Computed values

RPBE on rescaled r2SCAN geometries run on V2AlC (vanadium aluminium carbide) in P63/mmc, no. 194, B at a vacancy trap on the Al sublattice (remark: not checked against measurements) finished: common logarithm of the vacancy content per matrix atom that puts half of the B in B–vacancy complexes at 100 °C = -33.8, common logarithm of the vacancy content per matrix atom that puts half of the B in B–vacancy complexes at 400 °C = -19.5, common logarithm of the vacancy content per matrix atom that puts half of the B in B–vacancy complexes at 800 °C = -12.9